Computed values

At the r2SCAN+rVV10 level, an O atom (in O3Ru; bonded to Ru, and to 2 Al of the surface; one of 2 alike) of reacted RuO4 (split into O3Ru (on Al) and O (on Al)) on clean Al(111) (coverage 0.91 per nm²) (remark: other products may be lower) shows a r(O-Ru) of 2.03 Å, a distance from O to the nearest surface Al atom of 1.82 Å, a length of the longest bond from oxygen to surface aluminum of 1.85 Å and a vertical offset Δz from the highest non-H atom of the pre-adsorption surface of 1.4 Å.
At the HSE06 hybrid DFT level, the oxygen vacancy with an added fluorine atom near the interface of monoclinic HfO2(001) deposited on amorphous SiO2 (1.5 Å into the monoclinic HfO2 from interface 1) (remark: one site in one model; shallow levels aren't counted) shows a stable charge state with the Fermi level at the VBM of monoclinic HfO2 of 1 e and a stable charge state for a Fermi level at the conduction band bottom of monoclinic HfO2 of -1 e.
According to HSE06 hybrid DFT, missing O atom with S added, near the boundary of amorphous SiO2 on amorphous InGaZnO4 (0.3 Å into the amorphous SiO2 from interface 1) (remark: one site in one model; includes a wider rearrangement of the stack; its depth differs with its charge; this method missed its lab check) has a defect level (+2/0) above EV of a-InGaZnO4 of 1.63 eV.
According to HSE06 hybrid DFT, an As dangling bond on an As–As pair whose other back-bonds go to two Ga, near the Al2O3/As-terminated GaAs(001) interface (1.6 Å into the GaAs from interface 2, the lower As-terminated (001) face of GaAs against Al2O3, total charge +1, reaction: As-H + H in a bond of the channel → bare As + H2) (remark: one path at one site in one model; the bonds that change differ from those named; an end point may not be fully relaxed; not checked against measurements) has a reaction energy of 1.31 eV.
At the LC-ωPBE-D3(BJ)/SMD//B3LYP-D4 level, the aqueous cleavage of the Si-Si bond of Si(OH)3-Si(SiH3)(GeH3)2 (a cluster model of SiGe) by HF (3 further explicit waters, etchant at 1 mol/L, associative path) (remark: this method missed its lab check; the change with temperature is unreliable) shows a base-10 logarithm of the per-bond Eyring rate in s⁻¹ at 80 °C and an etchant concentration of 1 mol L⁻¹ of 0.3.
At the LAK ΔSCF on r2SCAN geometries level, an In atom (neighbours O at 2.12, 2.12, 2.16, 2.17, 2.18 and 2.26 Å; nearest metal In at 3.10 Å) in indium zinc oxide (amorphous, 2 In per 1 Zn) (defect-free, quenched sample 4) (remark: not checked against measurements; a learned potential made the glass) shows a core-electron binding energy shift ΔCEBE of In 3d from the In mean in the defect-free film of -0.33 eV.
According to r2SCAN with HSE06 band edges, Al-site Pd (Pd_Al) in monoclinic GaAl7N8 (Cm) (an ordered alloy, on the 2a site with 4 N neighbours at a mean 1.90 Å) has an E_ZPL (hole capture, initial charge -1) of 2.69 eV, an E_rel (h⁺ capture at q = -1) of 0.48 eV, an average phonon energy for hole capture in charge state -1 of 77 meV, a lower-bound Huang-Rhys factor for capture of a hole by the defect with charge -1 of 6.2, a classical activation barrier to radiationless hole capture at a centre of charge -1 of 2.58 eV and an emission linewidth at 300 K for hole capture by the -1 charge state of 0.47 eV.
At the PBEsol on rescaled r2SCAN geometries level, C diffusing interstitially in hexagonal Ti2AlN (P6_3/mmc) (at rest C takes a site of N and pushes that atom out) (remark: not checked against measurements; the lowest interstitial has a host atom off its site, which may take a high barrier to reach; in the undisturbed crystal it would dissolve less, bind to vacancies more strongly and perhaps move faster; reaching this path from the most stable site may cost more) shows an energy barrier to diffusion parallel to the (001) plane uncorrected for zero-point vibrations of 1.80 eV and an Em in the (001) plane (incl. r2SCAN ZPE) of 1.74 eV.
At the rev-vdW-DF2 level, Hf on Mo's site beside an adatom of H in free-standing monolayer 2H-MoSe2 (remark: depends on the cell's size; the same atoms are lower as another defect; such values missed their lab check) shows a (0/+1) thermodynamic transition level above the valence band edge of -0.23 eV, a (0/+1) thermodynamic transition level below the conduction band edge of 1.72 eV and an ε(+1/0) vs. vacuum of -5.76 eV.
According to harmonic transition-state theory on rev-vdW-DF2, the reaction Al(acac)Cl2* → AlCl2* + acac* on Al-terminated NiAl(100) (acac: acetylacetonate) (remark: this method missed its lab check on barriers; an adsorbate has partly split; DFT didn't follow the whole path) has a lg(k_fwd/s⁻¹) at 200 °C of 4.3, a lg(k_fwd/s⁻¹) at 300 °C of 6.0 and a lg(k_fwd/s⁻¹) at 400 °C of 7.1.
According to detailed balance with unit sticking on r2SCAN+rVV10//rev-vdW-DF2, C2H6_ads on rhodium (100) (remark: the same calculation in rev-vdW-DF2 missed its lab check on binding energies) has a log10 of the rate constant for desorption in s⁻¹ at 200 °C of 9.9, a log10 of the rate constant for desorption in s⁻¹ at 300 °C of 10.5 and a log10 of the rate constant for desorption in s⁻¹ at 400 °C of 11.0.
According to rev-vdW-DF2, the reaction Ru(C2H5)Cp(CO)2* + H* → RuCp(CO)2* + C2H6* on Ru(10-15) precovered with 11.8 H per nm² (1.69 nm² cell) has a d(Ru–C) at the transition state for the bond being cleaved of 2.25 Å, a C-H bond length in the transition state (forming bond) of 1.78 Å, a TS imaginary mode frequency with a frozen slab (absolute value) of 220 cm⁻¹, a total net Bader charge of the adsorbed species in the TS geometry of -0.50 e and a change in forward activation energy on including zero-point energy of 0.05 eV.
According to LAK on r2SCAN geometries, an O atom (bonded to 3 Ga at 1.80 to 1.95 Å) in amorphous Ga2O3 (defect-free, quenched sample 7) (remark: such values missed their lab check; a learned potential made the glass; the sign means little, as η is near 1) has an oxygen-17 quadrupolar coupling C_Q of 4.51 MHz.
According to r2SCAN on r2SCAN+rVV10 geometries, one NO molecule in non-crystalline SiO2 with 1 mol of OH per 6 mol of Si (simulation cell Si36O75H6) (at one cell's bottleneck, centred 1.18 Å from the nearest atom of the undisturbed glass, closest contact O to H 2.03 Å) (remark: not checked against measurements; the glass is a bond-switching model; the search can miss sites where the gas takes an electron or reacts; what the saddle joins is unconfirmed; the top is approximate, as no saddle converged) has a percolation barrier for permeation through the glass, measured from the free gas of 0.74 eV and a diffusion activation energy ED (maximum along the most favourable pathway through the glass, measured from the most stable site) of 0.86 eV.
According to rev-vdW-DF2, a single Re adatom on clean α-Al2O3(0001) (remark: the same calculation in r2SCAN+rVV10 missed its lab check on metal adatoms) has an Ead, free-atom reference (negative for exothermic adsorption) of -1.310 eV.
According to spin-polarized r2SCAN+rVV10 on geometries relaxed without spin, a zero-bias junction of FE ZrO2(001) (Pca2_1) with O-terminated IrO2(100) on both sides (8 cation planes thick, rutile IrO2 strained to fit the film, single domain, polarization counted from cubic fluorite, polarized from bottom to top, with one O moved from the film's outermost layer into the electrode at the bottom interface, one per 80 Å², neutral cell) (remark: the same calculation in r2SCAN+rVV10 missed its lab check; an electrode reconstructed; the film didn't stay uniform, so its phase and any polarization are only the starting ones) has a reaction energy for oxygen transfer from the film into the electrode of 5.84 eV.